DFT results

At the PET-OMAD-S (machine-learned potential) level, the (11-20) surface of Hf6AlN (R-3) (12.4 Å film) shows a specific surface energy of 2.0 J m-2.
At the HSE06 hybrid DFT level, orthorhombic Hf3Ni4Ge2Si2 (Immm, No. 71) shows a theoretical energy gap of 0.0 eV.
According to r2SCAN meta-GGA, a neutral ruthenium-on-tungsten antisite in rhombohedral WRu3Ge4 (R3, No. 146) (supercell size: 32 atoms) has a mean radial displacement of the defect's first coordination shell (positive outward) of -0.014 Å and a largest displacement of a host atom of 0.061 Å.
According to HSE06 hybrid DFT, BaRhPdBi2 (P21/m) has a mean density of states in a window of roughly ±0.2 eV centred on EF of 0.495 states/eV per atom.
According to r2SCAN meta-GGA, Ga substituting for Au (site 2 of 4) in Au4AgCu2Sn5 (P3m1) (1 in 12) has a lattice parameter a of 4.261 Å, a c-axis length of 16.07 Å, an average nearest-neighbor distance at the 8-coordinate dopant site of 2.851 Å and a relative variation of the volume per atom of 0.122 %.
At the r²SCAN+rVV10 level, a cadmium-on-copper substitution in orthorhombic KCuS (Pnma, No. 62) (1/8 substitution) shows a M_tot per cell of 1 μ_B and a maximum spin magnetic moment on a single atom of 0.151 μ_B.
According to r2SCAN meta-GGA, a neutral sulfur vacancy defect in tetragonal Yb2CdS4 (I41/amd, No. 141) (28-atom simulation cell, with respect to the elemental phases) (remark: doubtful) has a defect formation energy of 1.1 eV.
According to r2SCAN meta-GGA, a neutral zirconium vacancy defect in a sheet of ordered Hf0.5Zr0.5S2 (supercell size: 24 atoms) has a VBM depth below vacuum of 6.6 eV.